Computed values

MACE-MPA-0 (machine-learned potential) gives α-tungsten semicarbide (P-3m1) (-0.8% biaxial strain parallel to (0001)) a volume of 13 Å^3/atom.
PBE predicts that an atomically thin sheet of GeBiSbS4 has an electron affinity χ of 4.9 eV.
PBEsol gives In2GaAlSb4 (P-4m2) (+1.2% biaxial strain in the (001) plane) a volume of 32 Å^3/atom.
PBE0 predicts that SnHfO4 (Cmmm) has a calculated E_g of 4.6 eV.
GW (G0W0@PBE) gives ordered In0.5Al0.5As0.5Sb0.5 (Pmm2) a calculated E_g of 0.7 eV.
GLLB-SC gives barium titanium oxide (Amm2) (remark: doubtful) a hole eff. mass (directional harmonic avg.) of 1.356 m₀.
HSE06@PBE predicts that LaBiAl2O6 (R32) (+2% (0001) biaxial strain, out-of-plane dimension fixed) has a calculated E_g of 3.8 eV.
Experimentally, Ga2O3 (C2/m) has a = 4.982, c = 13.433 Å (298 K, on the paper's own axes). Experimentally, unstrained Ga2O3 (β, C2/m) has a density of 5.88 g/cm³ (X-ray density). PBEsol predicts that β-gallia (C2/m) (+1.5% biaxial strain parallel to (010)) has a unit cell dimension a of 12.47 angstrom, a length of lattice vector b of 3.024 angstrom, a c of 5.901 angstrom, a ρ of 5.761 g cm⁻³, an average nearest-neighbor distance ⟨d_NN⟩ of 1.878 angstrom and a shortest Ga nearest-neighbour distance of 1.845 angstrom.